DFT results

Q: What does r²SCAN give for the neutral point defect Nᵢ in Y₂Sc₂GaN₅ [#160] (30-atom supercell)?
A: The maximum displacement of a host atom from its unrelaxed position is 0.659 Å.

Task: estimate the MACE-MPA-0 (machine-learned potential) result for SnSi₈C [#8].
Answer: Debye temperature from elastic wave velocities 426.4 K

Q: What does GGA-PBEsol give for Ta₃Te₄ [#176]?
A: The bulk elastic modulus is 73 GPa.

Q: What does r2SCAN+rVV10 give for the (10-10) surface of ScNi3Ga2 [P63/mmc] (10.5 Å film)?
A: The E_vac − EF is 4.6 eV.

Task: estimate the r²SCAN result for Sr₈Pd₅Au [#82].
Answer: lattice parameter a 9.433 Å and unit cell dimension c 9.386 Å

Task: estimate the HISS result for the (010) surface of IrPtGe2 [P21/m] (7.4 Å film).
Answer: E_vac − EF 4.9 eV

Task: estimate the HISS result for a (010) surface slab of Ni₂SnSb (thickness ≈ 10 Å, indices referred to the ordered cell, Au substituted for the outermost Sn).
Answer: computed E_gap 0.0 eV

Q: What does MS1 give for F substituting for O (site 1 of 2) in CaZn2TeO6 [R3] (1 in 24)?
A: The computed maximum gap around the Fermi energy is 1.168 eV and the computed energy gap between occupied and unoccupied states is 0.331 eV.

Task: estimate the r²SCAN result for the (11-20) surface of TlCdSbBr6 [P312] (14.3 Å film).
Answer: ionization potential 6.7 eV

Task: estimate the r²SCAN result for Ca₅Ga₃ [#69].
Answer: lattice parameter a 11.20 Å, lattice parameter b 11.20 Å and unit cell dimension c 14.86 Å

Q: What does SevenNet-0 (machine-learned potential) give for BaSr₃Ca₂Tc₂O₁₂ [#81]?
A: The atomic volume is 14 Å^3/atom.

Task: estimate the r²SCAN result for the (10-10) surface of Cu3Sn2Bi [P63/mmc] (7.3 Å film).
Answer: density of states N(E) averaged over approximately EF ± 0.2 eV 0.420 states/eV per atom

Q: What does r2SCAN+D3(BJ)+SOC give for the neutral point defect Va_Ti in TiNb₅C₃ [#146] (36-atom cell, μi = μi(pure element)) (remark: doubtful: it includes the strain energy of another functional's geometry)?
A: The ΔEf is 5.5 eV.

Task: estimate the BEEF-vdW result for the neutral point defect Teᵢ in Ba₂GeTe₅ [#8] (32-atom supercell).
Answer: density of states N(E) averaged over approximately EF ± 0.4 eV 0.199 states/eV per atom

Q: What does r²SCAN give for LaIr₄Zn₈ [#12]?
A: The density of states N(E) averaged over approximately EF ± 0.4 eV is 0.391 states/eV per atom.

Q: What does r2SCAN+SOC give for Cd substituting for In in Pd4In3Al [R3] (1 in 12)?
A: The density of states N(E) averaged over approximately EF ± 0.4 eV is 0.333 states/eV per atom.

Q: What does TASK give for the neutral point defect Snᵢ in Sr₂Au₃Sn₄Ge [#115] (30-atom supercell)?
A: The density of states N(E) averaged over approximately EF ± 0.4 eV is 0.304 states/eV per atom.

Q: What does r²SCAN give for the (100) surface of YMnSiN [P4/nmm] (3.6 Å film)?
A: The computed E_gap is 0.0 eV.

Task: estimate the DFT-LDA result for Ga₇Al₇O₁₃F [#146].
Answer: density of states N(E) averaged over approximately EF ± 0.4 eV 0.101 states/eV per atom

Task: estimate the PET-OMat-S (machine-learned potential) result for SrCd₆Zn₄ [#187].
Answer: C44 14.71 GPa, Hill-averaged Poisson ratio 0.352, isotropic aggregate VP 3.080 km s⁻¹, speed of sound (shear waves, polycrystal) 1.472 km s⁻¹ and Debye temperature from elastic wave velocities 175.8 K

Task: estimate the HSE12s result for a (101̄0) surface slab of Co₂Ni₂Cu (thickness t ≈ 8 Å (ordered-cell indices)).
Answer: magnetic moment 1.3 μB/atom

Task: estimate the OFR2 result for the point defect Ag_Cu (site 3 of 5) in Pt₇Cu₅ [#99] (dopant: Ag, 5%) (remark: doubtful).
Answer: density of states N(E) averaged over approximately EF ± 0.4 eV 1.046 states/eV per atom

Q: What does GGA-PBEsol give for Sr₂In₃GaS₈ [#16]?
A: The E_form is -1.1 eV atom⁻¹.

Task: estimate the r²SCAN result for the (110) surface of Ag2PbBr4 [C2/m] (4.2 Å film).
Answer: ionization potential 6.5 eV

Q: What does HISS give for Ta5Nb5W2 [C2/m]?
A: The density of states N(E) averaged over approximately EF ± 0.4 eV is 0.912 states/eV per atom.

Task: estimate the r²SCAN result for the (100) surface plane of Au₂Cu₂SnSb [#107] (4.2 Å thin film).
Answer: specific surface energy 0.7 J m-2

Q: What does DFT-LDA give for the neutral point defect Mg_Si in a sheet of MgSnSi₂O₆ (30-atom supercell) (remark: doubtful)?
A: The electron affinity is 4.6 eV.

Q: What does r²SCAN give for the (100) surface plane of RbAgO₂ [#15] (16.3 Å thin film)?
A: The specific surface energy is 0.5 J m-2.

Q: What does r²SCAN give for the point defect Pt_Pd (next to 4 Cu, 4 Mg and 6 Pd) in Mg₄Pd₅Cu [#123] (1 of 20 replaced)?
A: The substitution energy is -0.2 eV.

Task: estimate the MS1 result for the neutral point defect Va_Te (site 7 of 9) in a sheet of Bi₃InSb₂Te₉ (30-atom cell, μi = μi(pure element)) (remark: doubtful: it includes the strain energy of another functional's geometry).
Answer: ΔEf 1.3 eV

Q: What does HISS give for Y₂Ir₃Zn [#166]?
A: The density of states N(E) averaged over approximately EF ± 0.4 eV is 0.493 states/eV per atom.

Task: estimate the GGA-PBEsol result for the (112̄0) surface plane of Ba₆Pd₂Zn [#162] (15.7 Å thin film).
Answer: E_vac − EF 2.3 eV